DFT results

Formula & Space group & Case & Method & Electron effective mass m* [m_0] \\
\hline
ScGaN2 & R-3m, no. 166 & +0.75% uniaxial strain along [0001] & DFT (PBEsol) & 0.50 \\